PET-OMAD-S (machine-learned potential) predicts that Mg4SSeTe2 (R3m) has an E_f of -1.03 eV/atom.

LAK predicts that cubic perovskite strontium zirconium trioxide (remark: doubtful: it includes the strain energy of another functional's geometry) has an E_f of -3.61 eV/atom. Measurements on SrZrO3 (Pnma) find a formation enthalpy of -1778.2 kJ/mol (298 K).

MACE-MPA-0 (machine-learned potential) predicts that AsGaY2N4 (Pm) has an E_f of -0.75 eV/atom.

DFT (PBEsol) gives RuCoSi4 (P4/mmm) an E_f of -0.45 eV/atom.

MACE-MPA-0 (machine-learned potential) gives FeCoPdNi (Pmm2) an E_f of -0.02 eV/atom.

PBE+D3(BJ) predicts that Sb2GaP2As (P3m1) has an E_f of 0.17 eV/atom.

PBE+D3(BJ) gives WVS2Se2 (P-6m2) an E_f of -0.81 eV/atom.

MACE-MPA-0 (machine-learned potential) gives FeSe (iron monoselenide) (P4/nmm) (remark: doubtful: it includes the strain energy of another functional's geometry) an E_f of -0.26 eV/atom. When it is measured, the formation enthalpy is -75.3 kJ/mol (298 K).

DFT (PBE) gives Zr2GeSiO8 (I-4m2) an E_f of -2.84 eV/atom.

DFT (PBEsol) predicts that HfW2TaSi4 (Pm) has an E_f of -0.34 eV/atom.

WC gives anatase titanium(IV) oxide (I41/amd) an E_f of -3.30 eV/atom. As measured, it has a formation enthalpy of -939.7 kJ/mol (anatase, 298 K).

DFT-LDA predicts that CdSnO2 (P4mm) has an E_f of -1.22 eV/atom.

DFT (PBEsol) predicts that CaHgAs (P63/mmc) has an E_f of -0.57 eV/atom.

PW91 gives HgIn2As2Br2 (C2) an E_f of -0.41 eV/atom.

DFT (PBEsol) gives NbTiAlC (P3m1) an E_f of -0.69 eV/atom.

DFT (PBE) gives RuFe2Co (P4/mmm) an E_f of 0.09 eV/atom.